Mn on Ga's site next to a vacancy of Ga in wurtzite GaN (P63mc) (charge -3, spin 2, about Cs symmetry, nucleus: Ga with 4 N at 1.85 to 1.99 Å, 3.11 Å from the atom with the most spin, mean of 2 alike) was studied in HSE06 hybrid DFT (remark: may be spin-contaminated; the isotropic part lacks core polarization), where its ⁶⁹Ga principal hyperfine coupling constant (smallest in magnitude) equals 9.93 MHz, its intermediate-magnitude principal value of the ⁶⁹Ga hyperfine tensor equals 10.6 MHz and its largest-magnitude principal value of the ⁶⁹Ga hyperfine tensor equals 12.6 MHz.
The Zn_{Ga}–Ti_{Ga} center in β-gallium oxide (charge +1, spin 1/2, on the Ga site with 4 O at a mean 1.84 Å and the Ga site with 6 O at a mean 2.00 Å, about C1 symmetry, nucleus: Ga with 4 O at 1.83 to 1.87 Å, 3.29 Å from the atom with the most spin) was studied in HSE06 hybrid DFT (remark: the isotropic part lacks core polarization), where its ⁶⁹Ga principal hyperfine coupling constant (smallest in magnitude) equals -25.6 MHz, its intermediate-magnitude principal value of the ⁶⁹Ga hyperfine tensor equals -26.7 MHz and its largest-magnitude principal value of the ⁶⁹Ga hyperfine tensor equals -27.4 MHz.